{"formula": "RuB", "sg": "P-6m2", "case": "+2% (10-10) biaxial strain", "xc": "r2SCAN", "density of electronic states g(E) within roughly 0.2 eV on either side of the Fermi level [states/eV per atom]": 0.268, "⟨vF⟩ [10⁵ m/s]": 6.803, "elastic strain energy [meV/atom]": 17.17, "avg. in-plane stress (+ = tension) [GPa]": 13.19}